Computed values

* LaPtSnH2 (P6_3/mmc, #194): r²SCAN avg. Im ε_inter for λ from 800 to 2500 nm 20
* Zn2Ga6Al (R3): r²SCAN ε2^inter(0.5 eV) 224, ε2^inter(0.75 eV) 145, ε2^inter(1 eV) 100, ε2^inter(1.25 eV) 72, ε2^inter(1.5 eV) 50, ε2^inter(2 eV) 26
* C8H18N2O4 (P-1, #2): HSE06 calculated min. direct gap 6.91 eV, calculated electronic band gap Eg with SOC included 6.78 eV
* ReAlSi (P4/nmm, #129): HSE06 calculated min. direct gap 1.64 eV, calculated electronic band gap Eg with SOC included 0.94 eV, calculated min. direct gap (incl. SOC) 1.28 eV
* TaMo5 (Cmmm, #65): r²SCAN D(EF) with spin-orbit interaction 0.46 per eV per atom
* Tb2Al3Ge4 (Cmce, #64): r²SCAN absorption cross section per particle volume (C_abs/V) for a small sphere immersed in water, 400 to 700 nm 9.2 μm²/μm³, absorption cross section per particle volume (C_abs/V) for a small sphere immersed in water, 700 to 1350 nm 2.9 μm²/μm³
* Ra2CuSi2O7 (P-42_1m, #113): HSE06 calculated min. direct gap 3.88 eV, calculated electronic band gap Eg with SOC included 3.83 eV
* C18H8B2N4S4 (P-1, #2): r2SCAN+rVV10 bandgap pressure coefficient αP 33.4 meV/GPa, calculated dE_g/d ln V -0.38 eV, calculated dE_g^dir/d ln V -0.80 eV, hydrostatic bulk modulus 11.4 GPa